First-principles data

hydroxylated wurtzite ZnO(0001), with 5.6 bridging OH per nm², MoO2Cl2 adsorbed on a full inhibitor layer of butanethiol (bound by BuSH + OH* → C4H9S* + H2O; 5.5 per nm²), less one molecule per cell,, 1.44 nm² cell, gas at 10 Pa
functional: transition-state theory on optB88-vdW//r2SCAN+rVV10
remark: not checked against measurements; it binds more strongly between the inhibitors; rates may be too high at low temperature; the polar slab has an unscreened field; with estimated vibrations
log10 of the equilibrium fractional coverage by the intact molecule at 400 °C, ignoring reactions: -9.6

amorphous MoO3 with 4.1 × 10¹⁴ OH/cm² (model of Mo native oxide), reaction MoCl5 → MoCl4* + Cl* at a full inhibitor layer of 3-hexyne (bound by hexyne + H* → C6H11*; 2.7 per nm²), less one molecule per cell,, slab cell with a surface area of 1.46 nm²
functional: r2SCAN+rVV10
remark: not checked against measurements; one patch of a glass that a learned potential made; the top may be a constrained point on the way into the layer
inhibitor-induced shift in transition-state energy (inhibited minus uninhibited surface, each at its best site): 0.23 eV

β-Si3N4(0001) with 6.0 OH and 6.0 NH per nm², carrying the product of O-H* + Ru(EtCp)(dmpd) → O-Ru(EtCp)* + Hdmpd, H2 adsorbed, 1.50 nm² cell
functional: transition-state theory on HSE06-D3(BJ)//r2SCAN+rVV10
remark: not checked against measurements; includes a rearrangement of the surface; the reference surface relaxed to a lower form; the slab has a lower form
Arrhenius activation energy Ea,des for desorption of the intact molecule, T = 250 °C: 0.51 eV
150 °C rate constant for desorption as the intact molecule, as log10(k/s⁻¹): 9.2
250 °C rate constant for desorption as the intact molecule, as log10(k/s⁻¹): 10.4
350 °C rate constant for desorption as the intact molecule, as log10(k/s⁻¹): 11.2
450 °C rate constant for desorption as the intact molecule, as log10(k/s⁻¹): 11.7

bare Cu(110) surface, tricarbonyl(trimethylenemethane)ruthenium adsorbed on a full inhibitor layer of (dimethylamino)trimethylsilane (bound by SiMe3(NMe2) → SiC5H14N* + ½ H2; 1.9 per nm²), less one molecule per cell,, 1.08 nm² periodic slab, gas held at 10 Pa
functional: transition-state theory on r2SCAN+rVV10
remark: not checked against measurements; with estimated vibrations
log10 of the equilibrium fractional coverage by the intact molecule at 250 °C, ignoring reactions: 0.0

bare (001) face of TiSi2 in the C54 structure (Strukturbericht notation), reaction Ru(EtCp)(dmpd) → C14H19Ru* + H* (by C-H scission; Ru(EtCp)(dmpd) = (2,4-dimethylpentadienyl)(ethylcyclopentadienyl)ruthenium), slab cell with a surface area of 1.57 nm²
functional: RPBE//r2SCAN+rVV10
remark: r2SCAN+rVV10 missed its lab check on barriers; a higher saddle may lie on the way; the slab has a lower form
TS energy relative to separated reactants: 0.49 eV

clean TiN (100) facet, reaction Mo(CO)6 → Mo(CO)5* + CO* at a full inhibitor layer of benzotriazole (bound by benzotriazole → C6H4N3* + ½ H2; 5.0 per nm²), less one molecule per cell,, slab cell with a surface area of 1.78 nm²
functional: optB88-vdW//r2SCAN+rVV10
remark: not checked against measurements; a higher saddle may lie on the way
TS energy relative to separated reactants: 3.11 eV
ΔE‡ (from the adsorbed state): 3.61 eV
inhibitor-induced shift in transition-state energy (inhibited minus uninhibited surface, each at its best site): 3.93 eV

a-HfO2 surface covered with fluorine at 6.7 atoms/nm², reaction HfCl4 → HfCl4* (between the inhibitors) at a full inhibitor layer of aniline (bound by aniline → aniline*; 3.3 per nm²), less one molecule per cell,, slab cell with a surface area of 1.19 nm²
functional: r2SCAN+rVV10
remark: not checked against measurements; one patch of a glass that a learned potential made; the slab has a lower form
reaction energy from the separated reactants to the adsorbed products: -1.94 eV

bare W(110) surface, reaction MoO2Cl2 → MoO2Cl* + Cl* at a full inhibitor layer of butanethiol (bound by BuSH → C4H9S* + ½ H2; 6.1 per nm²), less one molecule per cell,, 1.48 nm² periodic slab, gas held at 10 Pa
functional: transition-state theory on r2SCAN+rVV10
remark: not checked against measurements; from a constrained structure, not a true saddle; the adsorbed precursor is ionized, so this holds only at about one per cell; the inhibitors move aside, over an unknown barrier; the reference layer relaxed to a lower form; the top may be a constrained point on the way into the layer; with estimated vibrations
log10(ν / s⁻¹) of the reaction out of the adsorbed state at 400 °C: 12.2
log10 of the rate constant from the adsorbed state in s⁻¹ at 400 °C: 10.4

non-crystalline SiO2 with 4.1 surface OH groups per square nanometer, reaction O-H* + AlH3(NMe3) → O-AlH2(NMe3)* + H2 (AlH3(NMe3) = trihydrido(trimethylamine)aluminium) at a full inhibitor layer of (dimethylamino)trimethylsilane (bound by SiMe3(NMe2) + H* → SiC3H9* + C2H7N; 2.8 per nm²), less one molecule per cell,, 1.45 nm² periodic slab, gas held at 10 Pa
functional: transition-state theory on r2SCAN+rVV10
remark: not checked against measurements; one patch of a glass that a learned potential made; the slab has a lower form; with estimated vibrations
log10(r_net / s⁻¹) per site at 150 °C, competing reactions neglected: -2.6
log10(r_net / s⁻¹) per site at 250 °C, competing reactions neglected: -2.3
log10(r_net / s⁻¹) per site at 350 °C, competing reactions neglected: -2.1

bare Ru(0001), tricarbonyl(trimethylenemethane)ruthenium adsorbed on a full inhibitor layer of (dimethylamino)dimethyl(3,3,3-trifluoropropyl)silane (bound by SiMe2(C2H4CF3)(NMe2) → SiC7H15NF3* + ½ H2; 1.9 per nm²), less one molecule per cell,, 1.57 nm² cell, gas at 10 Pa
functional: transition-state theory on r2SCAN+rVV10
remark: not checked against measurements; with estimated vibrations
log10 of the equilibrium fractional coverage by the intact molecule at 250 °C, ignoring reactions: -1.5

bare Pnma-NiSi(010) (b < a, c), reaction MoO2Cl2 → MoO2Cl* + Cl*, 1.13 nm² periodic slab, gas held at 10 Pa
functional: transition-state theory on r2SCAN+rVV10
remark: this method missed its lab check on sticking probabilities; a higher saddle may lie on the way; a structure isn't fully relaxed; includes a rearrangement of the surface; its electronic state is in doubt; the adsorbed molecule has a nearly broken bond; the path was followed in a higher electronic state; the saddle may be that of another motion; the slab has a lower form
Arrhenius parameter Ea for the rate constant from the adsorbed state at 250 °C: 1.68 eV
log10(ν / s⁻¹) of the reaction out of the adsorbed state at 250 °C: 12.5
log10 of the rate constant from the adsorbed state in s⁻¹ at 250 °C: -3.6
log10 of the gross forward rate per site in s⁻¹ at 250 °C, not corrected for the reverse reaction: -3.6

bare cubic TaN(100), distorted versus amorphous SiO2 with 4.1 OH per nm², initial uptake of tetraisopropoxohafnium with no inhibitor, precursor partial pressure 10 Pa
functional: transition-state theory on r2SCAN+rVV10 (no better than guessing on published processes)
remark: this method missed its lab check on sticking probabilities; first steps on ideal surfaces, not a film's selectivity; one patch of a glass that a learned potential made; the slab has a lower form; this approach missed its lab check on selectivity; uptake on TaN(100) may be too high
decimal log of the ratio of uptake rates on TaN(100) and on SiO2 at 150 °C: 0.0
decimal log of the ratio of uptake rates on TaN(100) and on SiO2 at 250 °C: 0.0
decimal log of the ratio of uptake rates on TaN(100) and on SiO2 at 350 °C: 0.0

distorted bare cubic TaN(100) surface, H2O adsorbed on a full inhibitor layer of butylphosphonic acid (bound by BuPO3H2 → PC4H10O3* + ½ H2; 5.2 per nm²), slab cell with a surface area of 1.54 nm²
functional: r2SCAN+rVV10
remark: the ideal slab's distortion is peculiar to this cell; the reference surface relaxed to a lower form
adsorption-induced change in cell dipole moment, positive with the positive end outward: 0.00 e Å
change in work function upon adsorption: 0.00 eV
zero-point correction to the adsorption energy, ΔE_ZPE: 0.03 eV
harmonic adsorption entropy at 250 °C and 1 bar: -84 J/(mol K)

O-Mo(C6H6)(C6H6·H)*-decorated amorphous Ta2O5 (4.7 OH per nm²), made by O-H* + Mo(C6H6)2 → O-Mo(C6H6)(C6H6·H)*, reaction Mo(C6H6)(C6H6·H)* + H2 → MoH(C6H6)* + C6H6·H2, 1.27 nm² periodic slab, gas held at 10 Pa
functional: transition-state theory on optB88-vdW//r2SCAN+rVV10
remark: not checked against measurements; one patch of a glass that a learned potential made; the slab has a lower form; with estimated vibrations
EA (Arrhenius) for volatile product desorption at 250 °C: 2.00 eV
common logarithm of k_des in s⁻¹ for the volatile product at 250 °C: -0.5

bare Co(0001) as against amorphous SiO2 with 4.1 × 10¹⁴ OH/cm², initial uptake of bis(tert-butylimido)bis(dimethylamido)molybdenum with no inhibitor, precursor partial pressure 10 Pa
functional: transition-state theory on rev-vdW-DF2//r2SCAN+rVV10 (no better than guessing on published processes)
remark: this method missed its lab check on sticking probabilities; first steps on ideal surfaces, not a film's selectivity; one patch of a glass that a learned potential made; the slab has a lower form; this approach missed its lab check on selectivity; uptake on Co(0001) may be too high; uptake on SiO2 may be too high
log10 of the Co(0001)/SiO2 uptake rate ratio at 150 °C: 0.0
log10 of the Co(0001)/SiO2 uptake rate ratio at 250 °C: 0.0
log10 of the Co(0001)/SiO2 uptake rate ratio at 350 °C: 0.0

bare Co(0001), reaction HfCp2Me2 → Hf(C5H5)2Me* + Me* (HfCp2Me2 = bis(cyclopentadienyl)dimethylhafnium), 0.84 nm² cell
functional: rev-vdW-DF2//r2SCAN+rVV10
remark: r2SCAN+rVV10 missed its lab check on barriers; an approximate top, which may be no true saddle; crowded by its periodic images
ΔE‡ (from the adsorbed state): 0.23 eV
TS energy relative to separated reactants: -0.79 eV